α-iron
functional: r2SCAN
magnetic moment: 2.65 Bohr magnetons per atom
experimental value: saturation moment per atom = 2.22 μB (bulk)

trigonal BiSmO₂S (#156)
functional: r2SCAN
remark: 4f moments left out
magnetic moment: 0.00 Bohr magnetons per atom

monoclinic BiSnCs₂As (#12)
functional: r2SCAN
magnetic moment: 0.00 Bohr magnetons per atom

tetragonal Pt₄PaTh (#107)
functional: r2SCAN
magnetic moment: 0.00 Bohr magnetons per atom

tetragonal CrSeBr (chromium selenide bromide) (#131)
functional: r2SCAN
remark: the magnetic order is undecided
magnetic moment: 1.00 Bohr magnetons per atom

Cu2AlBS4 (I-42m)
functional: r2SCAN
magnetic moment: 0.00 Bohr magnetons per atom

Li2HgGeO4 (I-42m)
functional: r2SCAN
magnetic moment: 0.00 Bohr magnetons per atom

cubic Ga₄Ir₄Sr₃ (#217)
functional: PBEsol
magnetic moment: 0.00 Bohr magnetons per atom

tetragonal PdSrSi₃ (#129)
functional: r2SCAN
magnetic moment: 0.00 Bohr magnetons per atom

hexagonal Ni₂Sr (#191)
functional: r2SCAN
magnetic moment: 0.00 Bohr magnetons per atom

α-MgLiP
functional: r²SCAN+rVV10
magnetic moment: 0.00 Bohr magnetons per atom

cubic MgTe₃ (#229)
functional: r²SCAN+rVV10
magnetic moment: 0.00 Bohr magnetons per atom